First-principles data

HSE06 with spin–orbit coupling gives n-type conduction in cesium magnesium fluoride (Pm-3m) a thermoelectric power at 300 K and a carrier density of 1e+18 cm⁻³ of -387 uV/K, a thermoelectric power at 300 K and a carrier density of 1e+19 cm⁻³ of -198 uV/K and a thermoelectric power at 300 K and a carrier density of 1e+20 cm⁻³ of -61 uV/K.
HSE06 with spin–orbit coupling predicts that electrons in Sn2Se3S (P-1) has a thermoelectric power at 300 K and a carrier density of 1e+18 cm⁻³ of -460 uV/K, a thermoelectric power at 300 K and a carrier density of 1e+19 cm⁻³ of -267 uV/K, a thermoelectric power at 300 K and a carrier density of 1e+20 cm⁻³ of -104 uV/K and a thermoelectric power at 300 K and a carrier density of 1e+21 cm⁻³ of -21 uV/K.
HSE06 with spin–orbit coupling gives hole-type charge carriers in AsS2 (C2) a thermoelectric power at 300 K and a carrier density of 1e+18 cm⁻³ of 546 uV/K, a thermoelectric power at 300 K and a carrier density of 1e+19 cm⁻³ of 350 uV/K, a thermoelectric power at 300 K and a carrier density of 1e+20 cm⁻³ of 170 uV/K and a thermoelectric power at 300 K and a carrier density of 1e+21 cm⁻³ of 55 uV/K.
r2SCAN with spin–orbit coupling gives hole-type charge carriers in tantalum pentoxide (Pmma) a thermoelectric power at 300 K and a carrier density of 1e+18 cm⁻³ of 586 uV/K, a thermoelectric power at 300 K and a carrier density of 1e+19 cm⁻³ of 389 uV/K, a thermoelectric power at 300 K and a carrier density of 1e+20 cm⁻³ of 201 uV/K and a thermoelectric power at 300 K and a carrier density of 1e+21 cm⁻³ of 68 uV/K.
HSE06 with spin–orbit coupling predicts that electrons in Sr8P5F (I-4) has a thermoelectric power at 300 K and a carrier density of 1e+18 cm⁻³ of -364 uV/K, a thermoelectric power at 300 K and a carrier density of 1e+19 cm⁻³ of -180 uV/K and a thermoelectric power at 300 K and a carrier density of 1e+20 cm⁻³ of -59 uV/K.
r2SCAN with spin–orbit coupling gives hole-type charge carriers in weberite-type calcium pyroantimonate a thermoelectric power at 300 K and a carrier density of 1e+18 cm⁻³ of 672 uV/K, a thermoelectric power at 300 K and a carrier density of 1e+19 cm⁻³ of 474 uV/K, a thermoelectric power at 300 K and a carrier density of 1e+20 cm⁻³ of 281 uV/K and a thermoelectric power at 300 K and a carrier density of 1e+21 cm⁻³ of 110 uV/K.
r2SCAN with spin–orbit coupling predicts that holes in BaCdSbF (P4/nmm) (remark: The undoped crystal's own electrons and holes change the coefficient by 10 μV/K or more up to 10¹⁹ per cm³ at 600 K and up to 10¹⁹ at 900 K, and the second set's often at heavier doping and lower temperature too. Those values, of which some even have their sign reversed, hang on the gap, and on giving electrons and holes the same relaxation time. r2SCAN usually makes a gap too narrow. HSE06 gives these bands a gap of 0.65 eV) has a thermoelectric power at 300 K and a carrier density of 1e+18 cm⁻³ of 458 uV/K, a thermoelectric power at 300 K and a carrier density of 1e+19 cm⁻³ of 262 uV/K, a thermoelectric power at 300 K and a carrier density of 1e+20 cm⁻³ of 86 uV/K and a thermoelectric power at 300 K and a carrier density of 1e+21 cm⁻³ of 38 uV/K.
r2SCAN with spin–orbit coupling predicts that electrons in Pb2O(OH)I (C2/m) has a thermoelectric power at 300 K and a carrier density of 1e+18 cm⁻³ of -468 uV/K, a thermoelectric power at 300 K and a carrier density of 1e+19 cm⁻³ of -274 uV/K, a thermoelectric power at 300 K and a carrier density of 1e+20 cm⁻³ of -113 uV/K and a thermoelectric power at 300 K and a carrier density of 1e+21 cm⁻³ of -42 uV/K.